Q: What does r²SCAN+U give for orthorhombic vanadium pentoxide [Pmmn, no. 59]?
A: The net magnetic moment μ is 0.0 μ_B/atom.

Q: What does HSE give for V₂In₂O₇ [C2/m, no. 12]?
A: The largest atomic magnetic moment is 0.76 Bohr magnetons and the J_s is 0.16 T.

Task: estimate the the study of a defect (r²SCAN, against HSE06's band edges) result for the point defect Si_Ga in Ga₆Sr₅O₁₄ [P2₁/c, no. 14].
Answer: defect formation energy E_f (E_F at midgap, most favorable chemical potentials) -0.25 eV

Task: estimate the r²SCAN result for Zn₅Fe₂ [C2/m, no. 12].
Answer: mass per unit volume 7.79 g/cm³, decomposition energy (negative if stable) 20 meV atom⁻¹, E_coh 2.39 eV per atom and D(E_F) 0.28 per eV per atom

Q: What does r²SCAN give for the GaTi₃C₂(101̄0) surface [P6₃/mmc, no. 194]?
A: The surface energy is 2.1 J m-2.

Task: estimate the r²SCAN result for GaNdTe₂ [R3̄m, no. 166] (remark: no self-trapped carrier was found).
Answer: STH binding energy 0.00 eV

Q: What does r²SCAN+U give for Fe9Ga7O24 [P1]?
A: The shear modulus G is 75 GPa and the modulus of elasticity in tension is 199 GPa.

Q: What does r²SCAN give for BiLa₃O₆ [R3̄, no. 148]?
A: The incompressibility is 120 GPa.

Q: What does r²SCAN give for Tb6AuTe5 [C2/m] (remark: 4f moments left out)?
A: The net magnetic moment μ is 0.0 μ_B/atom.

Task: estimate the r²SCAN result for the (10-10) surface of C14 Laves phase TiFe2 [P63/mmc].
Answer: meta-GGA (r2SCAN) adsorption energy for *O -3.077 eV

Task: estimate the HSE result for BiCu3Se4 [I-42m].
Answer: net magnetic moment μ 0.0 μ_B/atom

Q: What does r²SCAN give for Al₂Rh₃Nb [P4/mmm, no. 123]?
A: The shear modulus G is 120 GPa and the modulus of elasticity in tension is 306 GPa.